4H-SiC, Si–Si complex (SiC–SiC), 4H polytype, charge +1, spin 1/2, on the hexagonal site of C and the hexagonal site of C, about Cs symmetry, nucleus: C with 4 Si at 1.87 to 1.90 Å, 3.22 Å from the atom with the most spin, mean of 2 alike
functional: PBEsol on HSE06 geometries
isotropic HFCC for ¹³C: 10.8 MHz
b(¹³C) (where A∥ = a + 2b): 9.94 MHz
atomic spin population (Voronoi partitioning): 0.088 electrons

diamond (C), Ge–O complex (GeC–OC), charge -1, spin 1/2, about C1 symmetry, nucleus: C with 4 C at 1.53 to 1.55 Å, 2.32 Å from the atom with the most spin
functional: PBEsol on HSE06 geometries
isotropic HFCC for ¹³C: 21.8 MHz
b(¹³C) (where A∥ = a + 2b): 1.95 MHz
atomic spin population (Voronoi partitioning): 0.019 electrons